TASK on r2SCAN geometries predicts that Ga-doped Si (Fd-3m, 3.12 at.% substitutional Ga, 1.5×10²¹ cm⁻³) (periodically doped with neutral impurities, r2SCAN cell parameters from before doping, excluding SOC) (remark: the same calculation in HSE06 missed its lab check) has an optical effective mass of the holes of 0.359 m_e and a unscreened plasma energy of 2.44 eV.
LAK on r2SCAN+rVV10 geometries gives 2H-MoSe2 (P63/mmc) with Ta on 4.17% of the Mo sites (6.7×10²⁰ cm⁻³) (bulk layered crystal, periodic array of neutral dopants, at the undoped r2SCAN+rVV10 lattice, no spin-orbit coupling) (remark: the same calculation in HSE06 missed its lab check; the sampled k-points may miss some valleys) an optical effective mass of the holes of 1.07 m_e and a unscreened plasma energy of 0.930 eV.
r²SCAN predicts that 4H-SiC (P63mc) with B on 2.08% of the Si sites (1.0×10²¹ cm⁻³) (periodic array of neutral dopants, site beside 4 C (hexagonal), at the undoped r2SCAN lattice, site symmetry 3m, no spin-orbit coupling) (remark: the same calculation in HSE06 missed its lab check; another form is close in energy, and other methods may prefer it) has an optical effective mass of the holes of 1.09 m_e and a unscreened plasma energy of 1.13 eV.
TASK on r2SCAN geometries predicts that Zn-doped GaN (P63mc, 1.39% of Ga sites substituted, 6.1×10²⁰ cm⁻³) (periodically doped with neutral impurities, r2SCAN cell parameters from before doping, excluding SOC) (remark: the same calculation in HSE06 missed its lab check; the mass is rough, as the band is strongly mixed) has an optical effective mass of the holes of 1.67 m_e and a unscreened plasma energy of 0.710 eV.
r²SCAN predicts that Ge-site-doped SiGe (F-43m) with 3.7×10²⁰ Tl atoms per cm³ (1.56% of that sublattice) (ordered-alloy model without spin-orbit coupling, periodic arrangement of neutral dopant atoms, undoped bulk r2SCAN cell dimensions) (remark: the same calculation in HSE06 missed its lab check) has an optical effective mass of the holes of 0.319 m_e and a unscreened plasma energy of 1.26 eV.
r²SCAN predicts that Al-doped Si3Ge (P-4m2, 3.12% of Ge sites substituted, 3.8×10²⁰ cm⁻³) (ordered-alloy model without spin-orbit coupling, periodic arrangement of neutral dopant atoms, undoped bulk r2SCAN cell dimensions) (remark: the same calculation in HSE06 missed its lab check) has an optical effective mass of the holes of 0.334 m_e and a unscreened plasma energy of 1.25 eV.
TASK on r2SCAN geometries predicts that 3C-SiC (F-43m) with Al on 1.56% of the Si sites (7.6×10²⁰ cm⁻³) (periodic array of neutral dopants, at the undoped r2SCAN lattice, no spin-orbit coupling) (remark: the same calculation in HSE06 missed its lab check) has an optical effective mass of the holes of 0.716 m_e and a unscreened plasma energy of 1.21 eV.
r²SCAN gives 0.781 at.% Ga-substituted Si (Fd-3m, impurity density 3.9×10²⁰ cm⁻³) (periodically doped with neutral impurities, r2SCAN cell parameters from before doping, excluding SOC) (remark: the same calculation in HSE06 missed its lab check) an optical effective mass of the holes of 0.355 m_e and a unscreened plasma energy of 1.23 eV.
r²SCAN predicts that Al-substituted 3C-SiC (F-43m) at a doping level of 3.0×10²¹ atoms/cm³ (6.25% of Si lattice positions) (periodically doped with neutral impurities, r2SCAN cell parameters from before doping, excluding SOC) (remark: the same calculation in HSE06 missed its lab check) has an optical effective mass of the holes of 0.784 m_e and a unscreened plasma energy of 2.31 eV.
r²SCAN gives 0.463 at.% B-substituted Si (Fd-3m, impurity density 2.3×10²⁰ cm⁻³) (periodically doped with neutral impurities, r2SCAN cell parameters from before doping, excluding SOC) (remark: the same calculation in HSE06 missed its lab check) an optical effective mass of the holes of 0.334 m_e and a unscreened plasma energy of 0.973 eV.
TASK on r2SCAN+rVV10 geometries gives 2H-WS2 (P63/mmc) with P on 2.08% of the S sites (7.7×10²⁰ cm⁻³) (bulk layered crystal, periodic array of neutral dopants, at the undoped r2SCAN+rVV10 lattice, no spin-orbit coupling) (remark: the same calculation in HSE06 missed its lab check) an optical effective mass of the holes of 0.790 m_e and a unscreened plasma energy of 1.16 eV.
TASK on r2SCAN geometries predicts that Si-site-doped SiGe (F-43m) with 8.7×10²⁰ B atoms per cm³ (3.7% of that sublattice) (ordered-alloy model without spin-orbit coupling, periodic arrangement of neutral dopant atoms, undoped bulk r2SCAN cell dimensions) (remark: the same calculation in HSE06 missed its lab check) has an optical effective mass of the holes of 0.301 m_e and a unscreened plasma energy of 1.99 eV.
r2SCAN on r2SCAN+rVV10 geometries predicts that 2H-MoSe2 (P63/mmc) with Nb on 12.5% of the Mo sites (2.0×10²¹ cm⁻³) (bulk layered crystal, periodic array of neutral dopants, at the undoped r2SCAN+rVV10 lattice, no spin-orbit coupling) (remark: the same calculation in HSE06 missed its lab check; the sampled k-points may miss some valleys) has an optical effective mass of the holes of 1.00 m_e and a unscreened plasma energy of 1.67 eV.